Calculated properties

Within PBE+D3, a neutral Sb-on-In antisite (next to 1 As, 1 P and 2 Sb) in In4PAs2Sb [Pm] (32-atom cell, from the pure elements) (remark: doubtful: it includes the strain energy of another functional's geometry) is found to have a formation energy E_f of 1.45 eV.
Within DFT-PBE, the lithium gallium telluride(11-20) surface [R3m, #160] (thickness t = 19.8 Å) is found to have a surface energy σ of 0.13 J m-2.